- PbTi2SnSe6 in P4/mmm: DFT-PBE (remark: doubtful) density of states N(E) averaged over approximately EF ± 0.2 eV 0.471 states/eV per atom
- ScTaAl2 in Pmn21, -2% biaxial strain in the (001) plane: LAK density of states N(E) averaged over approximately EF ± 0.2 eV 0.582 states/eV per atom